Task: estimate the r2SCAN+rVV10 result for Hg4O in #51.
Answer: mass per unit volume 11.66 g/cm^3, energy of cohesion 1.27 eV/atom and Fermi-level density of states 0.09 per eV per atom

Task: estimate the r2SCAN result for Ca2Sb in #139.
Answer: E_f -1.06 eV/atom

Task: estimate the r2SCAN result for MgAg2In in #225.
Answer: E_f -0.16 eV/atom

Task: estimate the r2SCAN result for Li2ZnMo2N4 in #166.
Answer: mass per unit volume 6.56 g/cm^3, energy above the convex hull of competing phases 9 meV/atom and energy of cohesion 4.51 eV/atom